Computed values

At the optB88-vdW//rev-vdW-DF2 level, the reaction Ru(CH3)Cp(CO)2* + O* → Ru(cyclo[CCHCHCHCH])(CH3)(CO)2* + OH* on Ru(0001) precovered with 10.1 O per nm² (in-plane cell area 1.59 nm²) (remark: the same calculation in rev-vdW-DF2 missed its lab check on clean surfaces' barriers; the clean surface's cell may differ in width; it binds differently on the clean surface) shows an energy of the transition state less that on the clean surface, both relative to the gas of 2.17 eV.
According to rev-vdW-DF2, the band of the symmetric N-H stretch of NH2 bonded to Si (2 modes per cell) at the reacting site before the step N-H* + Hf(NMe2)4 → N-Hf(NMe2)3* + HNMe2 on Si3N4 (amorphous, surface NH2: 4.3 nm⁻², surface NH: 4.3 nm⁻²) (in-plane cell area of 1.2 nm²) (remark: not checked against measurements; one small patch, and a learned potential made the glass) has an infrared intensity (per cell, field normal to the surface) of 2.2 km/mol.
According to BEEF-vdW on rescaled rev-vdW-DF2 geometries, O in a subsurface interstitial site below the Si-terminated (011) face of RhSi in the MnP structure (lattice axes b < a < c, O coverage 5.1 nm⁻² (4 atoms per cell), most weakly bound adatom in its most stable site up to 2.15 Å deep, other adatoms remaining on the surface) (remark: the same calculation in rev-vdW-DF2 missed its lab check on pure metals; reference state: metastable, as a structure with a displaced host atom lies lower) has an energy relative to O on the surface of 1.24 eV.
According to DD-r2SCAN, Te_O in α-alumina (spin state with total moment 1 μB for defect charge +3 and 0 μB for defect charge +2, metastable form of the defect at charge +3) (remark: one charge is never the lowest (negative U)) has a transition level above valence band (+3/+2) of 3.11 eV and a transition level below conduction band (+3/+2) of 7.04 eV.
At the G0W0@ωB97X-D3(BJ)//ωB97X-D3(BJ) level, gaseous Mo(CO)3(PF3) (name: tricarbonyl(trifluorophosphine)molybdenum) (remark: not checked against measurements) shows a binding energy of occupied level 19 (counted from the highest, with levels of like energy grouped) of 34.9 eV, a binding energy of occupied level 20 (counted from the highest, with levels of like energy grouped) of 38.1 eV and a binding energy of occupied level 21 (counted from the highest, with levels of like energy grouped) of 39.7 eV.
At the HSE06 ΔSCF on r2SCAN+rVV10 geometries level, a C atom (bonded to 3 H and N; C-N 1.45 Å; one of 3 alike) of intact adsorbed Hf(NEtMe)4 on amorphous SiO2 with 4.1 F per nm² (coverage 0.69 per nm²) (remark: its lab check passed, but had no case like this; one small patch, and a learned potential made the glass; the surface is metastable, as it has a lower form) shows a core-level C 1s binding energy (from the vacuum level of the adsorbate-free surface, calibrated to one measured line) of 291.35 eV.
According to r2SCAN meta-GGA, Sr on Hf's site next to W on Hf's site in monoclinic HfO2 (P21/c) (charge 0, atom: Sr with 7 O at 2.27 to 2.49 Å, part of the defect) has a Bader charge of Sr (ground state) of 1.59 e.
At the LDA on PBEsol geometries level, chemical (antisite) disorder in Al2La (#227) (long-range atomic order 0.76, ordered limit 1, random limit 0) (remark: from only two cells; the lattice partly rebuilt itself on relaxing) shows a density of states at the Fermi level of 0.63 states/(eV atom) and an energy above the perfect crystal of 0.147 eV/atom.
According to PBEsol ΔSCF on r2SCAN+rVV10 geometries, a C atom (bonded to H, 2 C and Zr; one of 5 alike) of intact adsorbed ZrCp(NMe2)3 on clean (111) surface of aluminum (coverage = 0.91/nm2) (remark: not checked against measurements; partly dissociated, with a bond stretched by over 18%) has a core-level C 1s binding-energy shift (relative to C bonded to H, 2 C and Zr in gaseous ZrCp(NMe2)3, after adding the adsorbate-free surface's work function) of -0.69 eV.
According to LAK on r2SCAN geometries, an In atom (bonded to 4 O; to 5 O without the defect; 2.14 Å from the defect) at an O vacancy (charge 0; the missing O was bonded to 1 In, 1 Ga and 2 Zn; nearest metals Ga at 1.6 Å, Zn at 1.7 Å, In at 2.1 Å, Zn at 2.6 Å and Ga at 3.3 Å) in amorphous 1:1:4 indium-gallium-zinc oxide (remark: such values missed their lab check, which had only other elements; a learned potential made the glass) has a quadrupole coupling C_Q of ¹¹⁵In of 220 MHz.
According to r2SCAN meta-GGA, Si substituting for Co at the coincidence interface of B20 CoSi(001) with bcc Ta(110) (one antisite atom per 1.15 nm², matched at 6:15 surface cells, rotated by 1°, Ta strained by 2.7% and -3.2%) (remark: not checked against measurements; an idealized interface, with no sites tried inside the Ta; r2SCAN probably overstates its magnetism; the host has moments that may be an artifact; the interface was relaxed in a higher electronic state; the conductor would break within itself first) has a free-surface segregation energy from a substitutional site in bulk CoSi (negative if bound) (antisite atom on the Ta fracture surface) of -2.25 eV.
According to r2SCAN ΔSCF on HSE06 geometries, an added C atom (bonded to 1 H at 1.12 Å and 3 Si at 1.92 to 1.95 Å; 4.1 Å into the Si from the interface) at C on Si's site with added H (charge -1; 3.8 Å into the Si from the interface) in a stack of SiO2/Si(001) stack (remark: atoms' shifts narrowly missed their lab check; one small model of the interface) has a core-level C 1s binding energy (from the valence band maximum of Si, calibrated to one measured line) of 282.61 eV.
At the HSE06 ΔSCF on r2SCAN+rVV10 geometries level, a surface In atom (bonded to 5 O, and to O of the adsorbate; 0.9 Å below the adsorbate-free surface's top heavy atom) beside intact adsorbed iPrOH on bare (111) slab of bixbyite-phase In2O3 (coverage = 0.56/nm2) (remark: its calibration, in a metal, may not carry over) shows a core-level In 3d5/2 binding energy (from the vacuum level of the adsorbate-free surface, calibrated to one measured line) of 449.32 eV.
According to r2SCAN with semicore states, an In atom (bonded to 6 O at 2.10 to 2.44 Å) in amorphous ternary oxide containing indium and gallium in a mole ratio of 3 to 1 (quenched sample no. 8, free of defects) (remark: such values missed their lab check, which had only other elements; a learned potential made the glass) has a quadrupole coupling C_Q of ¹¹⁵In of 306 MHz.
At the r2SCAN meta-GGA level, the Si_Ge-Hf_Ge complex in alpha-quartz germanium dioxide (q = 0, point group C1) shows a mean distance from Si to 4 O neighbours (for the defect's Si) of 1.624 Å and a net spin moment of 0 μB.
At the r2SCAN meta-GGA level, the recoil ejection of SiF from the surface of 2×1 reconstructed Si0.5Ge0.5(100) surface, each dimer atom bearing one H, with F substituted for H at a density of 0.8 per square nanometre (outward normal recoil of the whole SiF group, 2 Si-Si and 1 Si-Ge bonds to the surface, Si 1.57 Å below the highest atom, 1.22 nm² cell at 0 K) (remark: Bader's method divides the host's own bonds unreliably) shows a Bader charge of the kicked Si (before the kick) of 0.84 e, a mean Bader charge of the Ge bonded to it (before the kick) of 0.09 e and a mean Bader charge of the Si bonded to it (before the kick) of 0.21 e.
At the PBEsol (partly with r2SCAN force constants) + T-matrix and Boltzmann transport level, Ta_Ga in zinc-blende gallium antimonide (defect conc. 1E20/cm³, zero charge, 2 unpaired e⁻, temp. 300 K, relaxation-time approx.) (remark: the same calculation in r2SCAN missed its lab check; leaves out scattering by the defect's spin or reorientation; the host's gap nearly or wholly closes in this functional; sensitive to a small gap between the defect's levels) shows a phonon frequency (below which 50% of the heat is carried) of 0.94 THz and a phonon mean free path (below which 50% of the heat is carried) of 300 nm.
At the B3LYP-D4/C-PCM level, the first transition state in the aqueous cleavage of the Si-O bond of Si(NH2)2(OH)-OSiH3 (a cluster model of silicon oxynitride) by two HF (3 further explicit waters, etchant at 1 mol/L, its parts already together, associative path; at this point: Si-F forms and H transfer) shows a Si-O distance (bond to the leaving group) of 1.621 Å, a magnitude of the imaginary frequency of 151 cm-1, a Si-F distance (forming bond) of 2.432 Å and an angle between the forming bond and the bond to the leaving group of 81 degrees.
At the optB88-vdW//rev-vdW-DF2 level, Pt(acac)2 + O → Pt(CH3C(O)CHC(CH2)O)(acac) + OH (all species adsorbed on Pt(111)) (acac: acetylacetonate) (remark: the same calculation in rev-vdW-DF2 missed its lab check; the barrier may be too low, as DFT didn't follow the whole path) shows an activation barrier from the separately adsorbed reactants of 0.89 eV.
At the GGA-PBEsol level, boundary diffusion of C along the commensurate (coincidence) Ir(111)/3C-SiC(111) interface, Si termination (domain-matched at 4:3 surface unit cells, 30° twist, SiC carrying strains of 1.9% and 1.9%) (remark: the same calculation in r2SCAN missed its lab check; an idealized interface) shows an energy of the substitutional C above the most stable state of C there of 1.20 eV and an energy of the interstitial C above the most stable state of C there of 0.00 eV.
At the HISS level, Y_Ti in anatase titanium dioxide (#141) (N↑ − N↓ equivalent to 2 μB at q = +1 and 1 μB at q = 0) (remark: the same atoms are lower as another defect) shows a mass-weighted displacement ΔQ between the charge states (+1/0) of 3.06 amu^½ Å and a largest displacement of an atom between the charge states (+1/0) of 0.26 Å.
According to HSE06 hybrid DFT, Si_i in 3C-silicon carbide (3C polytype, charge +2, spin 1, about C3v symmetry, nucleus: C with 4 Si at 1.87 to 1.91 Å, 4.74 Å from the atom with the most spin, mean of 6 alike) (remark: the ground state is unsure; the cell is far too small for this state) has an isotropic ¹³C hyperfine coupling a of 9.16 MHz, an axial ¹³C hyperfine coupling b (A∥ = a + 2b) of 0.05 MHz, a net spin on the atom (in its Voronoi cell) of 0.005 electrons, a net s spin on the atom (in its PAW sphere) of 0.002 electrons and a net p spin on the atom (in its PAW sphere) of -0.002 electrons.
According to GGA-PBEsol, diffusion of the pair of substitutional Mo and a vacancy on Al sites along the coincidence interface of Al3Sc(111) with O-terminated α-quartz SiO2(0001) (matched at 3:4 surface cells, rotated by 30°, SiO2 strained by 1.7% and 1.7%) (remark: the same calculation in r2SCAN missed its lab check; an idealized interface; a lower structure may exist) has a migration barrier (along [10-1]) of 3.02 eV, a migration barrier (along [-12-1]) of 3.02 eV, a migration barrier in the easiest direction minus the bulk's of 1.06 eV and a migration barrier in the easiest direction minus the bulk's, plus the segregation energy of -0.95 eV.
According to r2SCAN+rVV10//rev-vdW-DF2, the surface reaction SiH3SiH(a) → SiH3(a) + SiH(a) on NiSi(010) terminated by both Ni and Si atoms (cell with b < a < c) (remark: not checked against measurements; a pose with a barely broken bond is lower) has a reaction energy (each species adsorbed separately) of 0.00 eV.
According to GGA-PBEsol, Au at the Σ11 (332)[1-10] symmetric tilt grain boundary in bcc Mo (one solute atom per 0.93 nm²) (remark: the same calculation in r2SCAN missed its lab check) has a segregation energy from a substitutional site in bulk Mo (negative if bound) (most stable site) of -1.30 eV.
According to HSE06 on r2SCAN geometries, interstitial Na at the perfect 60° dislocation in Si (silicon) (#227) (Burgers vector 1/2⟨110⟩, line along ⟨110⟩, glide plane (111), core structure: glide set, with a 5/7 ring and its core atoms paired along the line, one defect per 15.4 Å of line) (remark: the same calculation in r2SCAN missed its lab check) has a binding energy to the dislocation (positive if they attract, charge +1) of 1.92 eV.
At the DD-PBE0 on HSE06 geometries level, the Vac_O-La_Zr complex in m-zirconia (charge -2, spin 1/2, on the O site with 3 Zr at a mean 2.09 Å, about C1 symmetry, nucleus: O with 3 Zr at 2.06 to 2.14 Å, 3.72 Å from the atom with the most spin) shows an isotropic ¹⁷O hyperfine coupling a of -14.8 MHz, an axial ¹⁷O hyperfine coupling b (A∥ = a + 2b) of -2.81 MHz, a quadrupole coupling eQVzz/h of ¹⁷O of 0.83 MHz and a net spin on the atom (in its Voronoi cell) of 0.045 electrons.
At the r2SCAN meta-GGA level, (Al, P)-codoped t-Hf0.5Zr0.5O2 (P42/nmc) with dopants on 6.25% and 6.25% of cation sites, respectively (fully relaxed Hf14Zr14Al2P2O64 supercell, one special quasi-random structure) (remark: the same calculation in r2SCAN+rVV10 missed its lab check; the tetragonal cell is distorted, and is tetragonal only on average) shows a mean static permittivity (at fixed strain) of 28.7, a lowest principal static permittivity (at fixed strain) of 20.1, a middle principal static permittivity (at fixed strain) of 30.5 and a highest principal static permittivity (at fixed strain) of 35.4.
According to HSE06 hybrid DFT, the Y_Zr-Ga_Hf complex in ordered Hf0.5Zr0.5O2 (#7) (polar orthorhombic phase, Hf and Zr in alternate (001) planes, charge -1, spin 1/2, about C1 symmetry, nucleus: Zr with 7 O at 2.00 to 2.30 Å, 3.15 Å from the atom with the most spin) (remark: this charge is never the stable one; the isotropic part is numerically unsure by about 3 MHz; the isotropic part lacks core polarization) has an isotropic ⁹¹Zr hyperfine coupling a of 2.24 MHz.
At the RPBE//rev-vdW-DF2 level, bond cleavage in SiH3Cl* yielding SiH3* and Cl* on the Co/Si-terminated (100) facet of CoSi decorated with Si adatoms at 13.7 nm⁻² (in-plane cell area 1.17 nm²) shows a reverse activation barrier from the separately adsorbed products of 2.11 eV and an energy of the transition state relative to the gas-phase reactant of 0.94 eV.
At the binary-encounter-Bethe (BEB) theory on G0W0 levels//ωB97X-D3(BJ) level, gaseous SbPhCl2 (name: dichloro(phenyl)antimony) (remark: not checked against measurements) shows a total electron-impact ionization cross section at 70 eV of 25.2 Å², a total electron-impact ionization cross section at 100 eV of 24.0 Å², a total electron-impact ionization cross section at 200 eV of 18.4 Å², a total electron-impact ionization cross section at 500 eV of 10.6 Å² and a total electron-impact ionization cross section at 1000 eV of 6.33 Å².
According to rev-vdW-DF2, the elementary step AlH(CH3)I* → AlH(CH3)* + I* on the Al/Cu-terminated η2-CuAl(001) surface, with cell axes ordered b < c < a (remark: this method missed its lab check) has an activation barrier from the adsorbed reactant of 0.23 eV and an energy of the transition state relative to the gas-phase reactant of -1.96 eV.